First-principles data

homogeneous gas reaction in which W(CO)5 oxidatively adds HI to afford WHI(CO)5 by ωB97M-V//ωB97X-D3(BJ) (remark: this method missed its lab check on transition metals' reaction enthalpies) -> Δ_rH(298 K) -149.6 kJ mol⁻¹, reaction Gibbs energy Δ_rG at 100 °C and 1 bar -96.8 kJ mol⁻¹, reaction Gibbs energy Δ_rG at 200 °C and 1 bar -82.3 kJ mol⁻¹, reaction Gibbs energy Δ_rG at 300 °C and 1 bar -67.8 kJ mol⁻¹, reaction Gibbs energy Δ_rG at 400 °C and 1 bar -53.4 kJ mol⁻¹
zinc-blende GaSb, Si at the Ga position (Si_Ga), in the q = +1 charge state by r²SCAN -> onsite force constant Φ_ii of the silicon atom along any direction 9.6 eV/Å²
amorphous SiO2 with 4.1 OH per nm², MoO2Cl2 adsorbed on a full inhibitor layer of 2,2,6,6-tetramethyl-3,5-heptanedione (enol) (bound by Hthd + OH* → C11H19O2* + H2O; 1.4 per nm²), less one molecule per cell,, 1.45 nm² cell by rev-vdW-DF2//r2SCAN+rVV10 (remark: not checked against measurements; one patch of a glass that a learned potential made; the slab has a lower form) -> energy of molecular adsorption, with negative values meaning bound -0.78 eV
an extra Al atom in amorphous Ti38B25N37, relaxed from the largest voids, mean over sites by r²SCAN (remark: not checked against measurements; a learned potential made the glass) -> solution energy referenced to bulk Al 0.01 eV
dissociation of adsorbed PF2 into adsorbed PF and F on the Ni/Si-terminated NiSi(111) surface by r2SCAN+rVV10//rev-vdW-DF2 (remark: not checked against measurements) -> reaction energy for separately adsorbed reactants and products -1.57 eV
the gas-phase reaction Sn(OEt)4 → SnH(OEt)3 + MeCHO by ωB97M(2)//PBE0-D3(BJ) (remark: not checked against measurements) -> one-step activation enthalpy at 298 K 193.7 kJ mol⁻¹
gas-phase dissociation ZrMeCl → ZrCl + CH3 by CCSD(T)//ωB97X-D3(BJ) (remark: not checked against measurements; a ground state's spin is unsure) -> ΔE_diss(0 K) 3.17 eV
amorphous InGaZnO4 (cooled at 3 K/ps), O atom (bonded to 1 In, 1 Ga and 1 Zn; 2.80 Å from the defect) at an O vacancy holding one H (charge -1; as H on metal; the missing O was bonded to 2 Ga and 1 Zn; nearest metals Zn at 1.4 Å, Ga at 1.4 Å, Ga at 2.0 Å, Zn at 3.4 Å and Zn at 3.7 Å) by r²SCAN (remark: not checked against measurements; a learned potential made the glass; it may ionize in a larger cell; metals trap two of the electrons, and in HSE06 such forms are almost never as stable as charge +1; without the cell's charged background, about 0.2 eV higher per unit of positive charge; with the core hole its sign may differ) -> initial-state O 1s core-level binding energy shift relative to the O average in the defect-free film -0.29 eV, initial-state O 1s core-level binding energy shift relative to the same atom in the defect-free structure -0.23 eV
amorphous mixed oxide of indium, gallium and zinc in the atomic proportions 1:3:2, O atom (bonded to 2 In, 1 Ga and 1 Zn; 3.76 Å from the defect) at interstitial H (charge -1; as a hydroxyl; nearest metals Zn at 2.4 Å, In at 2.7 Å, In at 2.8 Å, Ga at 2.8 Å and Ga at 3.0 Å) by r²SCAN (remark: such values missed their lab check; a learned potential made the glass; it may ionize in a larger cell; metals trap two of the electrons, and in HSE06 such forms are almost never as stable as charge +1; the sign means little, as η is near 1) -> ¹⁷O QCC (C_Q) -2.90 MHz, asymmetry η_Q of the quadrupole coupling tensor 0.90
gas-phase Zr(SH)3 fragmentation yielding Zr(SH)2 and SH by r2SCAN-D4//ωB97X-D3(BJ) (remark: not checked against measurements; a ground state's spin is unsure) -> ΔE_diss(0 K) 3.95 eV
free-standing wurtzite (P6_3mc) GaN(0001) slab with 2 cation layers, (2×2) cell, F⁻(ads) on the + face, H⁺(ads) on the − face, 3 of each per 35 Å² by HSE06 on r2SCAN+rVV10 geometries (remark: this method missed its lab check; sensitive to the arrangement of H; the k-mesh can miss a band edge) -> bulk-referenced IP on the positive side of the polarization 7.89 eV, ionization energy from the bulk VBM at the negative polar surface 4.89 eV
acid hydrolysis of the Ta–O bond in the Ta2O5 cluster model TaO(OH)2-OTaO(OH)2 by aqueous H3O⁺, no further explicit waters, etchant at 1 mol/L, hydrolysis by ωB97M-V/C-PCM//B3LYP-D4 (remark: this method missed its lab check; the change with temperature is unreliable; the metal has fewer neighbors than in many solids, so may react far more easily than its film; the metal may hold too few waters; with so few waters the separated reactants lie too high, so the etchant seems too reactive; ωB97M-V's barriers on metals are below measured ones; forms with a further bridge, which can be much lower, were left out) -> lg(k/s⁻¹) per bond from Eyring theory at 80 °C and c(etchant) = 1 mol/L -3.3, lg(k/s⁻¹) per bond from Eyring theory at 160 °C and c(etchant) = 1 mol/L -0.4
zero-bias MIM junction of FE Hf0.5Zr0.5O2(001) (Pca2_1) with Pt(111) on both sides, ferroelectric: ordered alloy, 8 cation layers, single domain, electrodes: FCC Pt strained to the ferroelectric, interfaces: abrupt, polarization reference: cubic fluorite by HSE06 band edges on the r2SCAN+rVV10 line-up (remark: this method missed its lab check; the electrode is strained by up to 5.7%; an electrode reconstructed) -> E_C − E_F at the interface that the polarisation points away from 3.22 eV, electron Schottky barrier height with polarization pointing toward the interface 3.34 eV, Φ_p (P pointing away from the interface) 2.53 eV, hole injection barrier at the electrode to which the polarization points 2.41 eV
aqueous oxidation of the Si-Si bond of Si(SiH3)2(OH)-SiH3 (a cluster model of silicon) by H2O2 with F⁻, 3 further explicit waters, etchant at 1 mol/L, its parts already together, an alternative to the lowest path found, multistep oxidation by ωB97M-V/SMD//B3LYP-D4 (remark: this method missed its lab check) -> Δ‡G at 25 °C (greatest increase from the reactants or any preceding local minimum) 81.1 kJ mol⁻¹
a-In-Ga-Zn-O (In:Ga:Zn = 4:2:3) containing an H_i defect, number of atoms: 168, sample index: 4 by DD-PBE0 + transition-state theory with r2SCAN prefactors (remark: a learned potential made the glass; the activation energy is too high, to judge by measurements) -> E_a(D) of the defect (q = +1, 100–400 °C) 1.66 eV, log10 of the diffusion prefactor in cm²/s (charge +1, 100 to 400 °C) -0.4
single Mo adatom at a close-packed step of fcc Co(100) by transition-state theory on r2SCAN+rVV10 with RPBE's prefactor (remark: this method missed its lab check on barriers; the adatom is metastable, as it's lower once it enters or rearranges the surface) -> per-path rate constant for adatom hopping on the terrace at 25 °C 450000 s⁻¹, per-path rate constant for adatom hopping on the terrace at 100 °C 9.9e+06 s⁻¹, per-path rate constant for adatom hopping on the terrace at 250 °C 3.4e+08 s⁻¹, per-path rate constant for adatom hopping on the terrace at 400 °C 2.4e+09 s⁻¹
loss of neutral OAc from gas-phase Al(OAc)⁺ to give Al⁺ by ωB97M-V//ωB97X-D3(BJ) (remark: not checked against measurements) -> energy of dissociation at 0 K 3.18 eV
unsupported (100) nanosheet comprising 6 cationic layers of orthorhombic Pca21-Hf0.5Zr0.5O2, pristine surfaces, after in-plane lattice relaxation, polar axis [001], Hf and Zr occupying alternate planes, areas and face polarity assigned from the unrelaxed cut by HSE06 on r2SCAN+rVV10 geometries (remark: not checked against measurements; the film left that phase as it relaxed, and what it became depends on the search) -> surface excess energy per unit area relative to the parent crystal, averaged over both sides 1.027 J/m², relative energy with the bulk monoclinic (P21/c) phase set to zero 338.9 meV per cation, vacuum level step across the film (positive-polarization side minus negative-polarization side) -0.01 eV
gas-phase reaction Co(EtCp)2 → Co(EtCp)(CH3) + cyclo[C(CH2)CHCHCHCH] by PBE0-D3(BJ) (remark: not checked against measurements; a ground state's spin is unsure) -> Δ_rH(298 K) 259.5 kJ mol⁻¹, ΔS_rxn (298 K, 1 bar) 225 J/(mol K)
the gas-phase dissociative electron attachment e⁻ + ZnMe(Me-amd) → ZnMe⁻ + Me-amd, Me-amd: N,N'-dimethylacetamidinato by r2SCAN-D4//ωB97X-D3(BJ) (remark: not checked against measurements) -> thermochemical threshold at 0 K 2.73 eV
HfSiO4 in I41/amd, N on O's site, charge +2, spin 1/2, about C1 symmetry by DD-PBE0 on HSE06 geometries (remark: a lower, rearranged state exists) -> total net spin on hafnium atoms 0.00 electrons, total net spin on nitrogen atoms 0.81 electrons, total net spin on oxygen atoms 0.18 electrons, total net spin on silicon atoms 0.01 electrons
ZrO2 in Pca21, N on O's site, on the 4a site with 3 Zr + 1 O neighbours at a mean 2.23 Å by G0W0@r2SCAN + r2SCAN relaxation energies (remark: a charge may not be stable; an unsure finite-size correction; the carriers may be the host's own; the host's gap may be too narrow; not converged with the cell's size; not checked against measurements) -> transition level ε(+5/+4) measured from the VBM 0.21 eV
the aqueous cleavage of the In-O bond of [In(OH)3-OSi(OH)3]⁻ (a cluster model of a silicate of In) by H3PO4, 3 further explicit waters, etchant at 1 mol/L, a path on which the metal first binds the new group by B3LYP-D4/C-PCM (remark: this method missed its lab check; the metal has fewer neighbors than in many solids, so may react far more easily than its film; the metal may hold too few waters; ωB97M-V's barriers on metals are below measured ones; forms with a further bridge, which can be much lower, were left out) -> ΔG at 25 °C from the lower to the upper of the two points defining the ωB97M-V barrier 24.4 kJ mol⁻¹
filled skutterudite LaOs4As12, relaxed using the r2SCAN functional by r2SCAN + Boltzmann transport with a constant mean free path (remark: this method missed its lab check) -> 295 K Hall concentration (unsigned, from the mean Hall coefficient) 0.357 ×10²² cm⁻³, 295 K Hall mobility per nm of MFP 5.59 cm² V⁻¹ s⁻¹
tetragonal (P42/nmc) HfO2 with Al on 6.25% of the cation sites and F on 3.12% of the anion sites, stress-free, one quasi-random Hf30Al2O62F2 cell by r²SCAN (remark: not checked against measurements; the tetragonal cell is distorted, and is tetragonal only on average; the cell is held, and may deform if free; the atoms moved further after the cell was relaxed, which leaves some stress) -> average high-frequency dielectric constant ε_∞ 4.56
Mo(NtBu)2(NMe2)2 adsorbed on Ru(0001), with a full layer of H in fcc hollows, coverage 0.63 per nm², intact by vdW-DF2 (remark: not checked against measurements; at best metastable, as a reacted form is lower in r2SCAN+rVV10) -> binding energy to the surface (negative if bound) -0.80 eV
amorphous mixed oxide of indium, gallium and zinc in the atomic proportions 10:1:1, O atom (bonded to 3 In; 3.99 Å from the defect) at interstitial H (charge -1; as a hydroxyl; nearest metals In at 2.5 Å, In at 2.6 Å, In at 2.8 Å, In at 2.8 Å and Zn at 3.4 Å) by LAK on r2SCAN geometries (remark: such values missed their lab check; a learned potential made the glass; it may ionize in a larger cell; metals trap two of the electrons, and in HSE06 such forms are almost never as stable as charge +1) -> ¹⁷O QCC (C_Q) 3.33 MHz
gas-phase dissociation ScCl3(NHMe2)⁺ (in loosely held pieces) → ScCl2(NHMe2) + Cl⁺ by ωB97M-V//ωB97X-D3(BJ) (remark: not checked against measurements) -> energy of dissociation at 0 K 8.80 eV
homogeneous gas reaction in which Pt(CH3)2 oxidatively adds H2O to afford PtH(CH3)2(OH) by ωB97X-D3(BJ) -> separation in the product of the oxygen and hydrogen atoms whose bond was cleaved 3.34 angstrom, Mayer bond order (MBO) of the cleaved O–H bond in the product 0.07, r_Pt–O (new bond, product geometry) 1.96 angstrom, Mayer bond order of the new Pt-O bond in the product 0.75, r_Pt–H (new bond, product geometry) 1.53 angstrom, Mayer bond order of the new Pt-H bond in the product 0.84
4H-SiC, O–N defect pair (O_i–N_i), 4H polytype, charge +2, spin 1/2, about Cs symmetry, nucleus: C with 1 N at 1.39 Å and 3 Si at 1.85 to 1.97 Å, 1.39 Å from the atom with the most spin by PBEsol on HSE06 geometries -> isotropic ¹³C hyperfine coupling constant -4.70 MHz, dipolar ¹³C hyperfine coupling constant T (A∥ = a_iso + 2T) 10.1 MHz, spin-up minus spin-down electron count in the atom's Voronoi cell 0.102 electrons
Si(001)-(2×1) with all other surface sites capped by H, reaction SiHCl3(g) → SiHCl2* + Cl* (dissociative adsorption) at neighbouring atoms of two dimers in one row (bare Ge and bare Ge), surface cell area 2.36 nm² by HSE06-D3(BJ)//r2SCAN+rVV10 (remark: not checked against measurements) -> binding energy before reaction (negative if bound) -0.57 eV, product energy referenced to the separated reactants -2.20 eV
bare RuAl(110), C atom (in C2H5; bonded to 3 H and C, and to Ru of the surface; one of 2 alike) of reacted GaEt3 (split into C2H5Ga (on Al and Ru) and 2 × C2H5 (on Ru)), coverage 1.00 per nm² by PBEsol ΔSCF on r2SCAN+rVV10 geometries (remark: its lab check passed, but had no case like this; other products may be lower) -> BE(C 1s) relative to the Fermi edge with single-line experimental calibration 285.27 eV